Simulation summary

Compound  Space group  Theory  Result
LuTaO4  P-4m2  PET-OMat-S (machine-learned potential)  lowest optical phonon frequency at Γ (imaginary shown as negative) -145.2 1/cm
LaCu2  P6/mmm  GGA-PBEsol  lowest optical phonon frequency at Γ (imaginary shown as negative) 127.3 1/cm
cubic perovskite CsPbF3  -  GGA-PBEsol  lowest optical phonon frequency at Γ (imaginary shown as negative) -71.36 1/cm
Sb3GaPAs3  Pmm2  PET-OMAD-S (machine-learned potential)  lowest optical phonon frequency at Γ (imaginary shown as negative) 48.78 1/cm
YNbSe4  P-6m2  PBE+D3(BJ)  lowest optical phonon frequency at Γ (imaginary shown as negative) 11.69 1/cm
B5AlP4As2  Cm  GGA-PBEsol  lowest optical phonon frequency at Γ (imaginary shown as negative) 145.9 1/cm; ε∞ (isotropic average) 10.23; long-wavelength index of refraction (isotropic average) 3.198
BaPbTi2O6  P4mm  GGA-PBEsol  lowest optical phonon frequency at Γ (imaginary shown as negative) 42.12 1/cm; ε∞ (isotropic average) 6.706; long-wavelength index of refraction (isotropic average) 2.590; birefringence (ne − no) -0.142
CaLaFe2O6  Fm-3m  MACE-MPA-0 (machine-learned potential)  lowest optical phonon frequency at Γ (imaginary shown as negative) -204.6 1/cm